First-principles data

According to r²SCAN+SOC, La2SbTe3 [P4/nmm] has a density of states within about 0.4 eV of the Fermi level of 0.179 states/eV per atom. At the r²SCAN+SOC level, Cu3SbTe4 [I-42m, no. 121] shows a density of states within about 0.4 eV of the Fermi level of 0.336 states/eV per atom. At the r²SCAN level, Ru2Co3Ni [Pm] shows a density of states within about 0.4 eV of the Fermi level of 1.017 states/eV per atom, a spin polarisation near the Fermi level of -27.23 % and a largest spin moment on one atom of 1.984 μB. According to HISS, Ge-site Sb in Al3CuGe2Mg3 [P31m, no. 157] (substitution level 1/6) has a density of states within about 0.4 eV of the Fermi level of 0.217 states/eV per atom.